First-principles data

With r2SCAN, we obtain for Ti3SiC2 MAX phase (remark: not checked against measurements) a share of the projected density of states at the Fermi level (C p orbitals) of 5 %. Calculations on an H atom (neighbours Ga at 1.65 Å (which has 3 O), Zn at 1.75 Å (3 O); nearest O at 2.78 and 2.82 Å) at an O vacancy holding one H (charge +1; as H on metal; the missing O was bonded to 2 Ga and 1 Zn; nearest metals Ga at 1.8 Å, Zn at 1.8 Å, Ga at 2.9 Å, Zn at 3.8 Å and Ga at 3.9 Å) in amorphous InGaZnO4 with r2SCAN (remark: such values missed their lab check, which had only other elements; a learned potential made the glass) yield a quadrupole coupling C_Q of ²H of 0.070 MHz and a field-gradient asymmetry η of 0.28. Calculations on the gas-phase dissociative ionization e⁻ + SiCpH → SiCp⁺ + H + 2 e⁻ with CCSD(T)//ωB97X-D3(BJ) (remark: not checked against measurements) yield a thermochemical threshold energy at 0 K of 8.07 eV. Calculations on the F-P pair (F_i–P_Ge) in Ge (at the measured lattice, charge 0, atom: Ge with 1 F at 2.06 Å, 3 Ge at 2.46 Å and 1 P at 2.62 Å, 2.1 Å from the defect) with r2SCAN ΔSCF (remark: such values missed their lab check; one k-point can split like atoms by about 0.3 eV) yield a core-level Ge 2p binding-energy shift (relative to the perfect crystal) of 0.26 eV, an initial-state part of the Ge 2p shift (relative to the perfect crystal) of 0.10 eV and a final-state (screening) part of the Ge 2p shift (relative to the perfect crystal) of 0.16 eV. Calculations on the splitting of a free TeOF2 molecule into neutral TeOF and F fragments with ωB97M-V//ωB97X-D3(BJ) (remark: not checked against measurements) yield a bond dissociation energy at 0 K of 4.07 eV. Calculations on the band of the Si-H stretch of SiH bonded to Ge and two Si (one mode per cell) at the reacting site before the step SiH2Cl* → SiH* + HCl(g) (at two bonded surface atoms (Ge-SiH2Cl and Ge-H)) on otherwise H-terminated Si(110) (cell area 1.3 nm²) with rev-vdW-DF2 (remark: not checked against measurements) yield an infrared intensity (per cell, field normal to the surface) of 5.0 km/mol. Calculations on an O2 molecule at an interstitial site in amorphous InGaZnO with an In:Ga:Zn ratio of 2:1:3 (at a site beside a void where it rests at charge 0 as a triplet O2 molecule, with O bonded to Zn at 2.32 Å, and O bonded to Zn at 2.35 Å) with HSE06 (remark: a learned potential made the glass; not checked against measurements, and a related check on crystals missed; one site in one model) yield a transition level below conduction band (-1/-2) of 0.89 eV. Calculations on P segregant at the N-terminated Rh(111)/TiN(111) coincidence interface (1.00 nm² of interface per solute atom, surface cell ratio 16:13, relative rotation 13.9°, residual TiN strain -0.4% / -0.4%) with PBEsol (remark: not checked against measurements; an idealized interface, with no sites tried inside the TiN) yield a segregation energy from a substitutional site in bulk Rh (negative if bound) (most stable site) of -0.56 eV.